DFT results

NH3 adsorbed on tetragonal MoSi2(110) with mixed Mo/Si termination by detailed balance with unit sticking on RPBE//rev-vdW-DF2 (remark: the same calculation in rev-vdW-DF2 missed its lab check on binding energies) -> log10 of the thermal desorption rate constant k_des in s⁻¹ at 200 °C 8.8, log10 of the thermal desorption rate constant k_des in s⁻¹ at 300 °C 9.9, log10 of the thermal desorption rate constant k_des in s⁻¹ at 400 °C 10.7
SiHCl3 adsorbed on Si-terminated C49-TiSi2(021) (axes a < c < b) by detailed balance with unit sticking on r2SCAN+rVV10//rev-vdW-DF2 (remark: the same calculation in rev-vdW-DF2 missed its lab check on binding energies) -> log10 of the thermal desorption rate constant k_des in s⁻¹ at 200 °C 12.8, log10 of the thermal desorption rate constant k_des in s⁻¹ at 300 °C 13.3, log10 of the thermal desorption rate constant k_des in s⁻¹ at 400 °C 13.6
Ru(EtCp)(dmpd) adsorbed on Ru(10-11), dmpd: 2,4-dimethylpentadienyl by detailed balance with unit sticking on r2SCAN+rVV10//rev-vdW-DF2 (remark: the same calculation in rev-vdW-DF2 missed its lab check on binding energies) -> log10 of the thermal desorption rate constant k_des in s⁻¹ at 200 °C -6.9, log10 of the thermal desorption rate constant k_des in s⁻¹ at 300 °C -2.5, log10 of the thermal desorption rate constant k_des in s⁻¹ at 400 °C 0.5
cyclo[CH2CH2CH2CH2CH2] adsorbed on Mo(110) by detailed balance with unit sticking on r2SCAN+rVV10//rev-vdW-DF2 (remark: the same calculation in rev-vdW-DF2 missed its lab check on binding energies) -> log10 of the thermal desorption rate constant k_des in s⁻¹ at 200 °C 9.0, log10 of the thermal desorption rate constant k_des in s⁻¹ at 300 °C 10.2, log10 of the thermal desorption rate constant k_des in s⁻¹ at 400 °C 11.0
SiH3OCH(CH2N(CH3)2)(CH3) adsorbed on Ni/Si-terminated NiSi(010) (axes b < a < c) by detailed balance with unit sticking on r2SCAN+rVV10//rev-vdW-DF2 (remark: the same calculation in rev-vdW-DF2 missed its lab check on binding energies) -> log10 of the thermal desorption rate constant k_des in s⁻¹ at 200 °C -1.6, log10 of the thermal desorption rate constant k_des in s⁻¹ at 300 °C 2.1, log10 of the thermal desorption rate constant k_des in s⁻¹ at 400 °C 4.7
CH2CCH2 adsorbed on Ir(111) by detailed balance with unit sticking on optB88-vdW//rev-vdW-DF2 (remark: the same calculation in rev-vdW-DF2 missed its lab check on binding energies) -> log10 of the thermal desorption rate constant k_des in s⁻¹ at 200 °C -8.1, log10 of the thermal desorption rate constant k_des in s⁻¹ at 300 °C -3.6, log10 of the thermal desorption rate constant k_des in s⁻¹ at 400 °C -0.4
Cu(Me-amd) adsorbed on Al-terminated θ-CuAl2(001), Me-amd: N,N'-dimethylacetamidinate by detailed balance with unit sticking on optB88-vdW//rev-vdW-DF2 (remark: the same calculation in rev-vdW-DF2 missed its lab check on binding energies; some starts fell apart, so it may be short-lived) -> log10 of the thermal desorption rate constant k_des in s⁻¹ at 200 °C -27.0, log10 of the thermal desorption rate constant k_des in s⁻¹ at 300 °C -19.0, log10 of the thermal desorption rate constant k_des in s⁻¹ at 400 °C -13.3
Al(N(CH3)2)2(CH3COCHCOCH3) surface species on the Al/Ni-terminated (110) facet of NiAl, acac: acetylacetonate by detailed balance with unit sticking on r2SCAN+rVV10//rev-vdW-DF2 (remark: the same calculation in rev-vdW-DF2 missed its lab check on binding energies) -> log10 of the thermal desorption rate constant k_des in s⁻¹ at 200 °C -2.5, log10 of the thermal desorption rate constant k_des in s⁻¹ at 300 °C 1.5, log10 of the thermal desorption rate constant k_des in s⁻¹ at 400 °C 4.2
CH2NH adsorbed on Si-terminated ZrSi2(021) (axes c < a < b) by detailed balance with unit sticking on rev-vdW-DF2 (remark: this method missed its lab check on binding energies) -> log10 of the thermal desorption rate constant k_des in s⁻¹ at 200 °C -2.0, log10 of the thermal desorption rate constant k_des in s⁻¹ at 300 °C 1.5, log10 of the thermal desorption rate constant k_des in s⁻¹ at 400 °C 3.9